{"compound": "Bi4STe2Se3", "space_group": "Cm", "method": "PBEsol+D3(BJ)", "calculated band-gap energy [eV]": 0.57}
{"compound": "YMn2Si2 (yttrium manganese silicide)", "space_group": "I4/mmm, tetragonal", "system": "Ga atom occupying a Si lattice site, 25% Ga substitution", "method": "MS1", "near-Fermi-level density of states (DOS, window half-width ≈ 0.4 eV) [states/eV per atom]": 0.529, "spin polarisation near the Fermi level [%]": -31.41, "cell spin magnetic moment [Bohr magnetons]": 8.713, "maximum atom-resolved spin moment [Bohr magnetons]": 2.347}
{"compound": "Fe5Co3B4 (iron cobalt boride)", "space_group": "Amm2, orthorhombic", "system": "Ru atom occupying a Fe lattice site (next to 4 B, 5 Co and 6 Fe), substituted fraction x = 1/15", "method": "PBEsol", "a-axis lattice constant [angstrom]": 7.005, "b [angstrom]": 4.163, "lattice parameter c [angstrom]": 7.120, "mean distance between the dopant and its 15 nearest neighbours [angstrom]": 2.488, "relative change in volume per atom [%]": 1.304}
{"compound": "intermetallic MgRuNiGa", "space_group": "F-43m, cubic", "system": "neutral Mg antisite on the Ga site, 32-atom cell, μi = μi(pure element)", "method": "PBEsol", "remark": "doubtful", "ΔEf [eV]": 1.21}